DFT results

compound; case; functional; remark; result
free-standing (011) slab of polar orthorhombic (Pca21) ZrO2 with 4 cation layers; polar axis [001], adsorbed species: OH⁻ (positive face) and H⁺ (negative face), 1 each per 38 Å²; r2SCAN+rVV10; not checked against measurements; "ECoN in cation layer 1 (numbered from the positive face of the polarization) 5.6; ECoN in cation layer 2 (numbered from the positive face of the polarization) 6.4; ECoN in cation layer 3 (numbered from the positive face of the polarization) 6.6; ECoN in cation layer 4 (numbered from the positive face of the polarization) 5.2"
wurtzite ZnO (0001) slab model (space group P63mc, 6 cation layers, no substrate); (2×2) cell, Cl⁻(ads) on the + face, H⁺(ads) on the − face, 2 of each per 36 Å²; r2SCAN+rVV10; not checked against measurements; "ECoN in cation layer 1 (numbered from the positive face of the polarization) 4.4; ECoN in cation layer 2 (numbered from the positive face of the polarization) 4.0; ECoN in cation layer 3 (numbered from the positive face of the polarization) 4.0; ECoN in cation layer 4 (numbered from the positive face of the polarization) 4.0; ECoN in cation layer 5 (numbered from the positive face of the polarization) 4.0; ECoN in cation layer 6 (numbered from the positive face of the polarization) 3.8"
a free-standing (011) film of 4 cation layers cut from polar orthorhombic (Pca21) Hf0.5Zr0.5O2; polar axis c, Hf and Zr in alternate planes, bare; r2SCAN+rVV10; "not checked against measurements; it may have no barrier to the lower form; only metastable"; "ECoN in cation layer 1 (numbered from the positive face of the polarization) 4.7; ECoN in cation layer 2 (numbered from the positive face of the polarization) 6.1; ECoN in cation layer 3 (numbered from the positive face of the polarization) 6.1; ECoN in cation layer 4 (numbered from the positive face of the polarization) 5.3"
isolated slab with 8 metal-atom layers built from bulk P21/c HfO2 in the (110) orientation; O → NH substitution, 1 per 38 Å² on each side; r2SCAN+rVV10; not checked against measurements; "effective coordination number (ECN) in cation layer 1 from the surface, top and bottom averaged 5.3; effective coordination number (ECN) in cation layer 2 from the surface, top and bottom averaged 6.5; effective coordination number (ECN) in cation layer 3 from the surface, top and bottom averaged 6.7; effective coordination number (ECN) in cation layer 4 from the surface, top and bottom averaged 6.7"
unsupported 3-cation-layer slab model of the brookite TiO2 (111) surface; pristine surface, indexed using lattice parameters 9.2, 5.4 and 5.1 Å; r2SCAN+rVV10; not checked against measurements; "effective coordination number (ECN) in cation layer 1 from the surface, top and bottom averaged 4.8; effective coordination number (ECN) in cation layer 2 from the surface, top and bottom averaged 5.5"